Sn4GeS5Se5 [P3m1]; PBE+D3(BJ); formation energy -0.40 eV atom⁻¹
La1 Lu1 O3 [No. 156], on the lattice of YLuO3; B3LYP; theoretical smallest valence-to-conduction band gap at the same k-point 6.383 eV; vs measured: unstrained La1 Lu1 O3 (perovskite, Pnma): optical gap = 5.6 eV
sinoite (Si2N2O), +1% biaxial strain in the (001) plane; DFT (PBE); maximum first-shell bond length around silicon 1.751 Å; out-of-plane strain normal to (001) -0.313 %
LaInGa [P-6m2]; SevenNet-0 (machine-learned potential); volume 26.9 Å3/atom
Al2 As1 In2 Sb3 [No. 160]; DFT (PBE); lowest zone-centre optic mode frequency (negative when imaginary) 30.44 cm⁻¹
As3 Ga5 Sb2 [No. 160], at 6 GPa; DFT (PBE); volume 23.9 Å3/atom
I6 Li1 Rb2 Sb1 [No. 225]; hybrid DFT (HSE06); theoretical smallest valence-to-conduction band gap at the same k-point 2.755 eV
Si1 Sn1 [No. 194]; revTPSS (remark: doubtful: it includes the strain energy of another functional's geometry); formation energy 0.31 eV atom⁻¹
4H-Ge [P63/mmc], +1.2% biaxial strain in the (0001) plane; GFN1-xTB (tight binding) (remark: without LO-TO splitting); highest phonon wavenumber at q = 0 (without LO–TO splitting) 216 cm⁻¹; vs measured: unstrained Ge (diamond, Fd-3m): highest zone-centre phonon = 300.7 cm⁻¹ (single crystal, 298 K, Raman scattering)
half-Heusler NbFeBi; BLYP (remark: without LO-TO splitting); highest phonon wavenumber at q = 0 (without LO–TO splitting) 213 cm⁻¹
SrPtSb [P-6m2], -0.75% biaxial strain in the (0001) plane; PET-OMat-S (machine-learned potential) (remark: without LO-TO splitting); highest phonon wavenumber at q = 0 (without LO–TO splitting) 185 cm⁻¹
Co2CuAl [P-6m2]; MACE-MPA-0 (machine-learned potential); volume 11.7 Å3/atom
N2 Ta1 Ti1 [No. 123]; DFT (LDA) (remark: doubtful); density of electronic states g(E) within roughly 0.2 eV on either side of the Fermi level 0.405 states/eV per atom
As1 Cu1 K2 [No. 63], -2.25% biaxial strain in the (001) plane; DFT (PBEsol); directionally averaged hole effective mass (harmonic mean) 1.549 m_e
Bi1 Li2 Nb1 O6 [No. 146]; DFT (PBEsol); lowest zone-centre optic mode frequency (negative when imaginary) 121.3 cm⁻¹; one-third of the trace of the high-frequency dielectric tensor 5.547; n_avg (long-wavelength limit, mean over directions) 2.355
CoNi2Si6 [Immm], -1% uniaxial strain along [010]; PET-MAD-S 1.6 (machine-learned potential); volume 12.6 Å3/atom